First-principles data

Pd_6 adsorbed on pristine β-Mo2N(001), lowest heaped or upright form
functional: DFT-PBEsol
closest Pd···Pd contact within the cluster: 2.53 Å
shortest interatomic distance to N in the surface: 2.02 Å
cluster charge by Bader (QTAIM) partitioning: -1.66 e
sum of the Hirshfeld spin moments of the cluster atoms: 0.0 μB
metal–support adhesion energy of the whole cluster, with the free cluster held in its adsorbed shape (positive if bound): 14.64 eV

3-atom Pd cluster on H-passivated Si(111) with one H per surface Si atom, lowest form found, including any reaction with the surface
functional: r²SCAN+rVV10
remark: it reacts with the surface, and a lower structure may well be missing
closest Pd···Pd contact within the cluster: 2.78 Å
shortest interatomic distance to H in the surface: 1.85 Å
sum of the Hirshfeld spin moments of the cluster atoms: 0.0 μB
metal–support adhesion energy of the whole cluster, with the free cluster held in its adsorbed shape (positive if bound): 8.05 eV